Computed values

Ni9ScGe2 (P4/mmm, No. 123), substitutional Si impurity at the Ge site, substitution level 1/8 by optPBE-vdW => DOS within ~0.4 eV of E_F 0.775 states/eV per atom
CaYRh4Ge4 (Cmmm), Co substituting for Rh, 1 in 12 by HSE06 hybrid DFT => DOS within ~0.4 eV of E_F 0.305 states/eV per atom
Sn4TaSe10 (P-3m1, No. 164), neutral Sn vacancy (site 2 of 2), simulation box of 45 atoms by rev-vdW-DF2 (remark: doubtful: the cells may differ in a second way, such as a distortion that only some of them made, so their differences needn't come from the stated change) => DOS within ~0.4 eV of E_F 0.214 states/eV per atom
W2NbTa (P4/mmm, No. 123), substitutional Hf impurity at the Ta site, substitution level 1/8 by r2SCAN meta-GGA => DOS within ~0.4 eV of E_F 0.790 states/eV per atom
Rh3VY2 (R-3m, No. 166) by DFT (PBEsol) => DOS within ~0.4 eV of E_F 0.628 states/eV per atom
silver monofluoride (P6_3/mmc, No. 194) by optB88-vdW => DOS within ~0.4 eV of E_F 0.550 states/eV per atom
GaFe5 (C2/m, No. 12), substitutional In impurity at the Ga site, substitution level 1/4 by r²SCAN+rVV10 => DOS within ~0.4 eV of E_F 0.555 states/eV per atom, spin polarisation near the Fermi level -41.89 %, net magnetic moment of the simulation cell (spin only) 53.04 Bohr magnetons, highest spin magnetic moment among all atomic sites 2.861 Bohr magnetons
Ta2Co (I4/mcm), Mo substituting for Co, 1 in 8 by HSE06 hybrid DFT => DOS within ~0.4 eV of E_F 0.662 states/eV per atom